First-principles data

Compound, Symmetry, System, Theory, Remark, Result
Y2Ag2Te3Se, Cm, holes, HSE06 + spin-orbit coupling, -, peak τ-scaled power factor σS²/τ at room temperature 3.5 ×10¹⁰ W/(m K² s); peak τ-scaled power factor σS²/τ at 600 K 15 ×10¹⁰ W/(m K² s); peak τ-scaled power factor σS²/τ at 900 K 31 ×10¹⁰ W/(m K² s)
lithium monosilicide (LiSi), I4_1/a, conduction electrons, HSE06 + spin-orbit coupling, -, "max. power factor/τ (Seebeck magnitude ≥ 100 μV/K, T = 300 K) 12 ×10¹⁰ W/(m K² s)"
BaMo2O5(SeO3)2, Cmc21, holes, r2SCAN + spin-orbit coupling, "The holes are so heavy that they may hop rather than move in bands, which the calculation assumes", peak τ-scaled power factor σS²/τ at room temperature 5.8 ×10¹⁰ W/(m K² s); peak τ-scaled power factor σS²/τ at 600 K 7.1 ×10¹⁰ W/(m K² s); peak τ-scaled power factor σS²/τ at 900 K 6.8 ×10¹⁰ W/(m K² s)
LaY3(BO3)4, R32, holes, HSE06 + spin-orbit coupling, -, peak τ-scaled power factor σS²/τ at room temperature 4.9 ×10¹⁰ W/(m K² s); peak τ-scaled power factor σS²/τ at 600 K 14 ×10¹⁰ W/(m K² s); peak τ-scaled power factor σS²/τ at 900 K 20 ×10¹⁰ W/(m K² s)